Simulation summary

r²SCAN+rVV10 with HSE06 band edges run on AgAl3As2Te2 (#115) finished: p type limit above valence band = -0.27 eV, n type limit below conduction band = 1.01 eV
r²SCAN+rVV10 with HSE06 band edges run on Tb2SiCl2 (#164) finished: p type limit above valence band = 0.30 eV, n type limit below conduction band = -1.46 eV
r²SCAN+rVV10 with HSE06 band edges run on Ag2HgI4 (P-42m) finished: p type limit above valence band = 0.31 eV, n type limit below conduction band = 0.75 eV
r²SCAN with HSE06 band edges run on Ag2GaBSe4 (#82) finished: p type limit above valence band = -0.24 eV, n type limit below conduction band = 1.12 eV